{"compound": "Ga₂Ba₃", "space_group": "P4/mbm, tetragonal", "system": "neutral interstitial H, supercell size: 40 atoms, chemical potential limit: Ba-rich", "method": "DFT-r2SCAN", "E_form [eV]": -0.94}
{"compound": "La₄PoTe₃", "space_group": "Pm-3m, cubic", "system": "neutral La monovacancy (next to 6 Te), 32 atoms per supercell, pure elements as reference", "method": "r2SCAN+SOC", "remark": "doubtful: it includes the strain energy of another functional's geometry", "E_form [eV]": 1.64}
{"compound": "Mo₂WNbSi₈", "space_group": "I4/mmm, tetragonal", "system": "neutral Si monovacancy (next to 1 Mo, 2 Nb, 5 Si and 2 W), 24 atoms per supercell, pure elements as reference", "method": "DFT-PBEsol", "E_form [eV]": 3.29}
{"compound": "Cd3ZnSe2Te2", "space_group": "Pmm2", "system": "neutral Cd vacancy (site 3 of 3), 32-atom cell, from the pure elements", "method": "r2SCAN+SOC", "remark": "doubtful: it includes the strain energy of another functional's geometry", "E_form [eV]": 2.81}
{"compound": "Ga₃NiSc₃Si₂", "space_group": "P31m, trigonal", "system": "neutral Sc monovacancy, 27 atoms per supercell, pure elements as reference", "method": "PET-OMat-S (machine-learned potential)", "E_form [eV]": 2.70}
{"compound": "Sc3ZrGa12", "space_group": "P4/mmm", "system": "neutral Sc vacancy (site 1 of 2), 32-atom cell, from the pure elements", "method": "DFT-r2SCAN", "E_form [eV]": 2.53}
{"compound": "ordered Sn₀.₃₇₅Si₀.₆₂₅", "space_group": "Pm, monoclinic", "system": "neutral Si monovacancy (site 5 of 5), supercell size: 32 atoms, chemical potential limit: Sn-rich", "method": "DFT-PBEsol", "E_form [eV]": 2.42}
{"compound": "AlPd₅Sc₂", "space_group": "Pbam, orthorhombic", "system": "neutral Pd monovacancy (next to 2 Al, 6 Pd and 4 Sc), 32 atoms per supercell, pure elements as reference", "method": "DFT-PBEsol", "E_form [eV]": 1.75}
{"compound": "SnIn₅Ag₃", "space_group": "Cm, monoclinic", "system": "neutral In monovacancy (site 2 of 5), 27 atoms per supercell, pure elements as reference", "method": "SCAN+rVV10", "remark": "doubtful: it includes the strain energy of another functional's geometry", "E_form [eV]": 0.52}
{"compound": "Zn₆Sr₅", "space_group": "Cmmm, orthorhombic", "system": "neutral Zn monovacancy (site 1 of 3), supercell size: 33 atoms, chemical potential limit: Sr-rich", "method": "DFT-HSE06", "remark": "doubtful: it includes the strain energy of another functional's geometry", "E_form [eV]": 0.29}
{"compound": "ScYN₂", "space_group": "R-3m, rhombohedral", "system": "neutral Y monovacancy, 28 atoms per supercell, pure elements as reference", "method": "DFT-r2SCAN", "E_form [eV]": 9.02}
{"compound": "Cd5ZnSe3Te3", "space_group": "P3m1", "system": "neutral Se-on-Te antisite (site 1 of 3), 36-atom cell, from the pure elements", "method": "PBEsol+D3", "remark": "doubtful: it includes the strain energy of another functional's geometry", "E_form [eV]": -0.46}
{"compound": "Hf3Ti2VN6", "space_group": "P3m1", "system": "neutral Ti vacancy (site 2 of 2), 48-atom cell, from the pure elements", "method": "DFT-r2SCAN", "remark": "doubtful: the cells may differ in a second way, such as a distortion that only some of them made, so their differences needn't come from the stated change", "E_form [eV]": 3.14}
{"compound": "Ag₆SrAs₂", "space_group": "P4/mmm, tetragonal", "system": "neutral As monovacancy, 36 atoms per supercell, pure elements as reference", "method": "SevenNet-0 (machine-learned potential)", "E_form [eV]": 0.76}
{"compound": "Ag₄Pd₅", "space_group": "I4/mmm, tetragonal", "system": "neutral Ag-on-Pd antisite (next to 6 Ag and 6 Pd), supercell size: 27 atoms, chemical potential limit: Ag-rich", "method": "DFT-r2SCAN", "E_form [eV]": -0.18}
{"compound": "ScPtPd2", "space_group": "P4/mmm", "system": "neutral Sc vacancy, 32-atom cell, from the pure elements", "method": "SevenNet-0 (machine-learned potential)", "E_form [eV]": 4.65}
{"compound": "GaYGe", "space_group": "P3m1, trigonal", "system": "neutral Ge monovacancy, 24 atoms per supercell, pure elements as reference", "method": "DFT (LDA)", "remark": "doubtful: it includes the strain energy of another functional's geometry", "E_form [eV]": 1.07}
{"compound": "MoTiW₂Te₈", "space_group": "Pmm2, orthorhombic", "system": "neutral Te-on-W antisite (site 1 of 2), 24 atoms per supercell, pure elements as reference", "method": "rev-vdW-DF2", "remark": "doubtful: it includes the strain energy of another functional's geometry", "E_form [eV]": 2.87}
{"compound": "AlPt₆Ba₂P", "space_group": "R-3m, rhombohedral", "system": "neutral Al-on-Pt antisite, 30 atoms per supercell, pure elements as reference", "method": "DFT-PBEsol", "E_form [eV]": 0.21}
{"compound": "BeSrAsH", "space_group": "P4/nmm, tetragonal", "system": "neutral interstitial O, 32 atoms per supercell, pure elements as reference", "method": "DFT-r2SCAN", "E_form [eV]": -3.56}
{"compound": "CuAl2O4", "space_group": "Fd-3m", "system": "neutral Cu-on-Al antisite, 28-atom cell, from the pure elements", "method": "DFT-PBEsol", "remark": "doubtful", "E_form [eV]": 6.33}
{"compound": "HfZnLaAs₃", "space_group": "P2₁/m, monoclinic", "system": "neutral La monovacancy, 24 atoms per supercell, pure elements as reference", "method": "optB88-vdW", "remark": "doubtful: it includes the strain energy of another functional's geometry", "E_form [eV]": 5.04}
{"compound": "CdAgLaP₂", "space_group": "P3m1, trigonal", "system": "neutral Cd-on-La antisite, 45 atoms per supercell, pure elements as reference", "method": "DFT-PBEsol", "E_form [eV]": 4.56}
{"compound": "Ge₅Si₂", "space_group": "Cm, monoclinic", "system": "neutral Ge monovacancy (site 7 of 10), supercell size: 42 atoms, chemical potential limit: Ge-rich", "method": "DFT-HSE06", "remark": "doubtful: it includes the strain energy of another functional's geometry", "E_form [eV]": 3.48}
{"compound": "CdMgSTe", "space_group": "Pmm2, orthorhombic", "system": "neutral Cd monovacancy, 32 atoms per supercell, pure elements as reference", "method": "optB88-vdW", "remark": "doubtful: it includes the strain energy of another functional's geometry", "E_form [eV]": 2.58}
{"compound": "Ti7Al6", "space_group": "R-3m", "system": "neutral Ti vacancy (15-fold site), 52-atom cell, Al-rich", "method": "SevenNet-0 (machine-learned potential)", "E_form [eV]": 1.64}
{"compound": "Mn₂GeI₆", "system": "neutral Mn-on-Ge antisite in a sheet, 36 atoms per supercell, pure elements as reference", "method": "DFT-r2SCAN", "remark": "not the ground state", "E_form [eV]": -1.60}
{"compound": "MoTa₇", "space_group": "P2/m, monoclinic", "system": "neutral Mo-on-Ta antisite (site 2 of 4), supercell size: 32 atoms, chemical potential limit: Ta-rich", "method": "DFT-HSE06", "remark": "doubtful: it includes the strain energy of another functional's geometry", "E_form [eV]": 0.06}
{"compound": "Al₄GaInAs₆", "space_group": "Cm, monoclinic", "system": "neutral As monovacancy (site 1 of 6), 36 atoms per supercell, pure elements as reference", "method": "DFT-r2SCAN", "E_form [eV]": 4.25}
{"compound": "Ni₄PtIr₃Si₈", "space_group": "Pm, monoclinic", "system": "neutral Ir monovacancy (next to 4 Ir and 6 Si), 32 atoms per supercell, pure elements as reference", "method": "DFT (LDA)", "remark": "doubtful: it includes the strain energy of another functional's geometry", "E_form [eV]": 1.94}
{"compound": "Sn₃Ge₅Se₅Te₃", "space_group": "Cm, monoclinic", "system": "neutral Se monovacancy (site 1 of 4), 32 atoms per supercell, pure elements as reference", "method": "r2SCAN+rVV10", "E_form [eV]": 2.26}
{"compound": "NbSi₇C₈", "space_group": "P-4m2, tetragonal", "system": "neutral Nb monovacancy, 64 atoms per supercell, pure elements as reference", "method": "MACE-MPA-0 (machine-learned potential)", "E_form [eV]": 3.53}